Computed values

compound & system & method & remark & result \\
\hline
pristine NiSi(010) in the Pnma setting with b as the smallest lattice parameter & C atom (bonded to 2 O and C, and to Si of the surface) of intact adsorbed EtCOOH, adsorption density 0.89 nm⁻² & r2SCAN on r2SCAN+rVV10 geometries & the thin slab distorts; the surface is metastable, as it has a lower form; at best metastable, as a reacted form is lower; a bond of the surface opens & Q$_{Bader}$ of C (ground state) 0.41 e; Bader charge on C in the core-hole state, including the charge of the hole -0.28 e; extra electrons in the adsorbate's Bader volumes with the core hole relative to the ground state (overestimate of charge transfer) 0.54 \\
uncovered (110) face of molybdenum & C atom (bonded to 3 H and C; one of 3 alike) of intact adsorbed tBuCOOH, adsorption density 0.89 nm⁻² & r2SCAN on r2SCAN+rVV10 geometries & - & Q$_{Bader}$ of C (ground state) -0.04 e; Bader charge on C in the core-hole state, including the charge of the hole -1.12 e; extra electrons in the adsorbate's Bader volumes with the core hole relative to the ground state (overestimate of charge transfer) 0.40; range (max − min) of C 1s shifts over like atoms in the initial-state approximation 0.29 eV \\
clean RuAl(110) slab & C atom (bonded to 3 H and C; one of 3 alike) of intact adsorbed tBuNH2, adsorption density 1.00 nm⁻² & r2SCAN on r2SCAN+rVV10 geometries & - & Q$_{Bader}$ of C (ground state) -0.01 e; Bader charge on C in the core-hole state, including the charge of the hole -1.11 e; extra electrons in the adsorbate's Bader volumes with the core hole relative to the ground state (overestimate of charge transfer) 0.37; range (max − min) of C 1s shifts over like atoms in the initial-state approximation 0.25 eV \\
hydroxyl-covered (0001) face of alpha-Al$_2$O$_3$ bearing 15.3 bridged OH groups per square nanometre & C atom (in C2H6Ga; bonded to 3 H and Ga; one of 2 alike) of the adsorbed product of the step O-H* + GaMe3 → O-GaMe2* + CH4, adsorption density 0.73 nm⁻² & r2SCAN on r2SCAN+rVV10 geometries & the product may have lower forms & Q$_{Bader}$ of C (ground state) -0.43 e; Bader charge on C in the core-hole state, including the charge of the hole -1.23 e; extra electrons in the adsorbate's Bader volumes with the core hole relative to the ground state (overestimate of charge transfer) 0.15 \\
Ru(0001), with a quarter layer of O in hcp hollows (2×2) & C atom (bonded to 3 H and N; one of 3 alike) of intact adsorbed AlH3(NMe3), coverage 0.99 per nm² & r2SCAN on r2SCAN+rVV10 geometries & at best metastable, as a reacted form is lower; the hole is probably overscreened in this small cell & Bader charge on C in the core-hole state, including the charge of the hole -0.79 e; extra electrons in the adsorbate's Bader volumes with the core hole relative to the ground state (overestimate of charge transfer) 0.25 \\
4H-carborundum & nearest-neighbor P$_{\mathrm{Si}}$–N$_{\mathrm{C}}$ pair, polytype 4H, defect charge 0, positions: C (4-fold Si coordination, 1.88-1.90 Å) and Si (4-fold C coordination, 1.88-1.89 Å) & r2SCAN meta-GGA & - & average net Bader charge of 2 carbon atoms at a distance of 4.1 Å from the defect centre -2.74 e; net atomic charge from Bader analysis for one C atom 4.3 Å from the center of the defect -2.73 e; net atomic charge from Bader analysis for one C atom 5.3 Å from the center of the defect -2.73 e \\
H/Si(111) (1 ML, one H on each top Si) & C atom (in C9H24HfN3; bonded to 2 H, N and C; one of 3 alike) of the adsorbed product of the step Si-H* + Hf(NEtMe)4 → Si-Hf(NEtMe)3* + HNEtMe, adsorption density 0.87 nm⁻² & r2SCAN on r2SCAN+rVV10 geometries & the product may have lower forms & Q$_{Bader}$ of C (ground state) 0.44 e; Bader charge on C in the core-hole state, including the charge of the hole -0.73 e; extra electrons in the adsorbate's Bader volumes with the core hole relative to the ground state (overestimate of charge transfer) 0.15 \\
non-crystalline HfO$_2$ carrying 6.7 OH per nm² of surface & C atom (bonded to 2 H, C and Ga; one of 3 alike) of intact adsorbed GaEt3, adsorption density 0.84 nm⁻² & r2SCAN on r2SCAN+rVV10 geometries & one small patch, and a learned potential made the glass & Q$_{Bader}$ of C (ground state) -0.33 e; Bader charge on C in the core-hole state, including the charge of the hole -1.16 e; extra electrons in the adsorbate's Bader volumes with the core hole relative to the ground state (overestimate of charge transfer) 0.11; range (max − min) of C 1s shifts over like atoms in the initial-state approximation 0.06 eV \\
ZrO$_2$(-111) (monoclinic, hydroxylated, bridging OH at 4.5 nm⁻²) & C atom (in C6H17N2OZr; bonded to 3 H and C; one of 2 alike) of the adsorbed product of the step O-Zr(NEtMe)3* + H2O → O-Zr(NEtMe)2(OH)* + HNEtMe (earlier: Zr(NEtMe)4 binds at O-H and loses NEtMe as HNEtMe), adsorption density 0.75 nm⁻² & r2SCAN on r2SCAN+rVV10 geometries & the product may have lower forms & Q$_{Bader}$ of C (ground state) 0.04 e; Bader charge on C in the core-hole state, including the charge of the hole -1.10 e; extra electrons in the adsorbate's Bader volumes with the core hole relative to the ground state (overestimate of charge transfer) 0.11; range (max − min) of C 1s shifts over like atoms in the initial-state approximation 0.11 eV \\
bare TiN(100) & C atom (bonded to 3 H and N; one of 8 alike) of intact adsorbed Hf(NMe2)4, coverage 0.86 per nm² & r2SCAN on r2SCAN+rVV10 geometries & the hole is probably overscreened in this small cell & Bader charge on C in the core-hole state, including the charge of the hole -0.80 e; extra electrons in the adsorbate's Bader volumes with the core hole relative to the ground state (overestimate of charge transfer) 0.62 \\
c-boron nitride & nearest-neighbor V$_{\mathrm{B}}$–C$_{\mathrm{N}}$ pair, charge -2, atom: C with 3 B at 1.55 Å, part of the defect & r2SCAN meta-GGA & - & QTAIM atomic charge of C in the ground state -1.61 e \\
amorphous SiO2 with 4.1 Si-CH3 per nm² & C atom (bonded to 2 N, and to Si of the surface) of intact adsorbed 1,3-dimethylimidazol-2-ylidene, coverage 0.69 per nm² & r2SCAN on r2SCAN+rVV10 geometries & one small patch, and a learned potential made the glass & Q$_{Bader}$ of C (ground state) 0.62 e; Bader charge on C in the core-hole state, including the charge of the hole -0.22 e; extra electrons in the adsorbate's Bader volumes with the core hole relative to the ground state (overestimate of charge transfer) 0.19 \\
bare C54-phase TiSi$_2$(001) & C atom (bonded to 3 H and Si; one of 2 alike) of intact adsorbed SiMe2(NMe2)2, adsorption density 0.64 nm⁻² & r2SCAN on r2SCAN+rVV10 geometries & the thin slab distorts; the surface is metastable, as it has a lower form & Q$_{Bader}$ of C (ground state) -0.78 e; range (max − min) of C 1s shifts over like atoms in the initial-state approximation 0.11 eV \\
bare Ge(100), with buckled dimers (p(2×2)) & C atom (bonded to 3 H and C) of intact adsorbed acetic acid, coverage 0.78 per nm² & r2SCAN on r2SCAN+rVV10 geometries & less sure, as electrons probably drifted into a level that the hole pulls down & Bader charge on C in the core-hole state, including the charge of the hole -1.09 e; extra electrons in the adsorbate's Bader volumes with the core hole relative to the ground state (overestimate of charge transfer) 0.24 \\
uncovered (111) face of rhodium & C atom (bonded to 3 H and Al, and to Rh of the surface) of intact adsorbed AlMe2(OiPr), adsorption density 1.01 nm⁻² & r2SCAN on r2SCAN+rVV10 geometries & partly dissociated, with a bond stretched by over 18%; at best metastable, as a reacted form is lower & Q$_{Bader}$ of C (ground state) -0.41 e; Bader charge on C in the core-hole state, including the charge of the hole -1.20 e; extra electrons in the adsorbate's Bader volumes with the core hole relative to the ground state (overestimate of charge transfer) 0.68 \\
clean AlN(10-10) slab & C atom (bonded to 3 H and C; one of 2 alike) of intact adsorbed acetylacetone (enol), adsorption density 1.08 nm⁻² & r2SCAN on r2SCAN+rVV10 geometries & at best metastable, as a reacted form is lower & Q$_{Bader}$ of C (ground state) 0.05 e; Bader charge on C in the core-hole state, including the charge of the hole -1.11 e; extra electrons in the adsorbate's Bader volumes with the core hole relative to the ground state (overestimate of charge transfer) 0.15; range (max − min) of C 1s shifts over like atoms in the initial-state approximation 0.12 eV \\
gaseous (tert-butyl)phosphine (PH2(tBu)) & C atom (bonded to 3 C and P), free gas-phase molecule & r2SCAN on r2SCAN+rVV10 geometries & - & Q$_{Bader}$ of C (ground state) -0.37 e; Bader charge on C in the core-hole state, including the charge of the hole -1.25 e \\
hydroxylated hexagonal La$_2$O$_3$(0001) (10.0 OH/nm²) & C atom (in C2H5S; bonded to 2 H, C and S) of the adsorbed product of the step OH* + EtSH → SEt* + H2O, adsorption density 0.83 nm⁻² & r2SCAN on r2SCAN+rVV10 geometries & one of several forms of this termination; the surface is metastable, as it has a lower form; the product may have lower forms & Q$_{Bader}$ of C (ground state) -0.01 e \\
pristine CoSi$_2$(111) terminated by a complete Si–Co–Si triple layer & C atom (bonded to H and 2 C, and to Si and Co of the surface) of intact adsorbed MgCp2, adsorption density 0.91 nm⁻² & r2SCAN on r2SCAN+rVV10 geometries & partly dissociated, with a bond stretched by over 18% & Q$_{Bader}$ of C (ground state) -0.59 e; Bader charge on C in the core-hole state, including the charge of the hole -1.32 e; extra electrons in the adsorbate's Bader volumes with the core hole relative to the ground state (overestimate of charge transfer) 0.63 \\
Ir(111) with one fcc-bound O atom per four top-layer Ir atoms (2×2 periodicity) & C atom (in C4F5; bonded to F and C, and to O of the surface) of reacted hexafluorobutadiene (split into F (on Ir) and C4F5 (on Ir and O)), adsorption density 0.98 nm⁻² & r2SCAN on r2SCAN+rVV10 geometries & other products may be lower & Q$_{Bader}$ of C (ground state) 1.67 e; Bader charge on C in the core-hole state, including the charge of the hole 0.58 e; extra electrons in the adsorbate's Bader volumes with the core hole relative to the ground state (overestimate of charge transfer) 1.50 \\
gaseous dimethylzinc (ZnMe2) & C atom (bonded to 3 H and Zn; one of 2 alike), free gas-phase molecule & r2SCAN on r2SCAN+rVV10 geometries & - & Q$_{Bader}$ of C (ground state) -0.37 e; Bader charge on C in the core-hole state, including the charge of the hole -1.18 e \\
bare amorphous InGaZnO4 & C atom (bonded to 3 H and C; one of 2 alike) of intact adsorbed Ru(EtCp)2, coverage 0.86 per nm² & r2SCAN on r2SCAN+rVV10 geometries & one small patch, and a learned potential made the glass; a bond of the surface opens & Q$_{Bader}$ of C (ground state) 0.00 e; Bader charge on C in the core-hole state, including the charge of the hole -1.10 e; extra electrons in the adsorbate's Bader volumes with the core hole relative to the ground state (overestimate of charge transfer) 0.12; range (max − min) of C 1s shifts over like atoms in the initial-state approximation 0.09 eV \\
β-Si$_3$N$_4$(0001) termination carrying 6.0 NH$_2$ + 6.0 NH per nm² & C atom (in C4H11NSi; bonded to 2 H, N and C) of the adsorbed product of the step N-SiH2(NEt2)* + H → N-SiH2(NEtCHMe)* + H2 (earlier: SiH2(NEt2)2 binds at N-H and loses NEt2 as HNEt2), adsorption density 0.67 nm⁻² & r2SCAN on r2SCAN+rVV10 geometries & the product may have lower forms & Q$_{Bader}$ of C (ground state) 0.39 e; Bader charge on C in the core-hole state, including the charge of the hole -0.74 e; extra electrons in the adsorbate's Bader volumes with the core hole relative to the ground state (overestimate of charge transfer) 0.09 \\
GaN(0001) with three OH and one H$_2$O per four outermost Ga atoms, one on each & C atom (in C3H9Si; bonded to 3 H and Si; one of 3 alike) of the adsorbed product of the step O-H* + SiMe3(NMe2) → O-SiMe3* + HNMe2, adsorption density 0.95 nm⁻² & r2SCAN on r2SCAN+rVV10 geometries & the slab has an unscreened polarization field; the surface is metastable, as it has a lower form; the product may have lower forms & Q$_{Bader}$ of C (ground state) -0.74 e; Bader charge on C in the core-hole state, including the charge of the hole -1.40 e; extra electrons in the adsorbate's Bader volumes with the core hole relative to the ground state (overestimate of charge transfer) 0.09; range (max − min) of C 1s shifts over like atoms in the initial-state approximation 0.34 eV \\